{"formula": "zinc-blende boron monophosphide", "case": "Ga on the B site, zero net charge", "xc": "GGA-PBEsol", "Ga-P bond length (4 nearest P atoms) [angstrom]": 2.19, "k_stretch(Ga–P) for the 4 nearest P atoms [eV/Å²]": 13.2}